Calculated properties

formula & system & theory & ⁶⁹Ga quadrupole coupling constant [MHz] & N↑ − N↓ in the atom's Voronoi cell [electrons] \\
\hline
GaN & complex of Ga-site Mn and N-site As, charge +1, spin 3/2, about Cs symmetry, nucleus: Ga with 4 N at 1.94 to 1.98 Å, 3.29 Å from the atom with the most spin, mean of 2 alike & r2SCAN on HSE06 geometries & 8.90 & 0.012 \\